Simulation summary

Within r2SCAN+rVV10, Ge3TeSe2(10-11) surface in P3m1, #156 is found to have a surface energy σ of 0.46 J m-2.
Within r2SCAN meta-GGA, Fe2Al(10-11) surface in P-3m1, #164 is found to have a surface energy σ of 2.19 J m-2.
Within r2SCAN+rVV10, Bi3Se4(0001) surface in R-3m, #166 is found to have a surface energy σ of 0.16 J m-2.
The (10-11) surface of Y7Ag3 in P63mc was studied in r2SCAN meta-GGA, where its surface energy σ equals 1.03 J m-2.
Within r2SCAN meta-GGA, the (011) surface of Ba2TiO4 in P21/c is found to have a surface energy σ of 0.70 J m-2.
Within r2SCAN+rVV10, Cu16Mg8RhGe7Te32(001) surface in I-42m, #121 is found to have a surface energy σ of 0.56 J m-2.
Hf4TiC5(310) surface in I4/m, #87 was studied in r2SCAN meta-GGA, where its surface energy σ equals 1.83 J m-2.
Within r2SCAN meta-GGA, MnIr2(311) surface in Cmmm, #65 (ISPIN = 1) is found to have a surface energy σ of 2.61 J m-2.
Within r2SCAN meta-GGA, Pd4Se(210) surface in P-421c, #114 is found to have a surface energy σ of 1.18 J m-2.
Within r2SCAN meta-GGA, 6H-perovskite Ba3MgSb2O9(11-21) surface is found to have a surface energy σ of 1.13 J m-2.
Within DFT (PBEsol), Ti5Si3C(11-22) surface in P63/mcm, #193 is found to have a surface energy σ of 2.37 J m-2.
The (001) surface of Cu2GeTe3 in Cc was studied in r2SCAN meta-GGA, where its surface energy σ equals 0.31 J m-2.
Within r2SCAN meta-GGA, Ca6MnN5(11-22) surface in P63/mcm, #193 is found to have a surface energy σ of 1.08 J m-2.
yttrium cobaltite(301) surface in Pnma, #62 (ISPIN = 1) was studied in r2SCAN+rVV10 (remark: may be polar), where its surface energy σ equals 2.18 J m-2.
The (011) surface of Cu3(AsO4)2 in P-1 was studied in r2SCAN meta-GGA, where its surface energy σ equals 0.69 J m-2.
The (10-14) surface of V6MnGa in R-3m was studied in r2SCAN meta-GGA, where its surface energy σ equals 2.29 J m-2.
Cu8Mg4Ge4AsTe15(30-1) surface in Cm, #8 was studied in r2SCAN meta-GGA, where its surface energy σ equals 0.41 J m-2.
CuBe2GaTe4(110) surface in I-4, #82 was studied in r2SCAN meta-GGA (remark: may be polar), where its surface energy σ equals 0.46 J m-2.
The (101) surface of Hf2Ga in I4/mcm was studied in r2SCAN meta-GGA, where its surface energy σ equals 1.99 J m-2.
The (112) surface of SrPd2Ga2 in P4/nmm was studied in r2SCAN meta-GGA, where its surface energy σ equals 0.93 J m-2.
Within r2SCAN meta-GGA, the (20-23) surface of Nb2Co3Ga in P63/mmc is found to have a surface energy σ of 2.58 J m-2.
Mg2HfTa3N6(10-10) surface in P63/mcm, #193 was studied in r2SCAN meta-GGA, where its surface energy σ equals 2.68 J m-2.
Ho2In(10-12) surface in P63/mmc, #194 was studied in r2SCAN meta-GGA, where its surface energy σ equals 1.15 J m-2.
Within r2SCAN+rVV10, Sr3Ga2O6(3-1-21) surface in R-3, #148 (remark: may be polar) is found to have a surface energy σ of 1.16 J m-2.
The (11-20) surface of Bi3InS6 in R3m was studied in r2SCAN meta-GGA, where its surface energy σ equals 0.44 J m-2.
Within r2SCAN meta-GGA, the (211) surface of HoPd3S4 in Pm-3n is found to have a surface energy σ of 0.80 J m-2.
Within r2SCAN meta-GGA, Zn16TeSe15(021) surface in Cm, #8 is found to have a surface energy σ of 0.37 J m-2.
Ca15PbGe16O48(11-1) surface in Cm, #8 was studied in r2SCAN meta-GGA (remark: perhaps lowered by a distortion), where its surface energy σ equals 1.30 J m-2.
Li4Ag4In(001) surface in I4/mmm, #139 was studied in r2SCAN meta-GGA, where its surface energy σ equals 0.76 J m-2.
The (001) surface of Ta3P in P42/n was studied in r2SCAN meta-GGA, where its surface energy σ equals 2.69 J m-2.
Within r2SCAN meta-GGA, the (11-20) surface of Hf2CuAl3 in R-3m is found to have a surface energy σ of 1.98 J m-2.
BaSr3O4(110) surface in Pm-3m, #221 was studied in r2SCAN meta-GGA, where its surface energy σ equals 0.76 J m-2.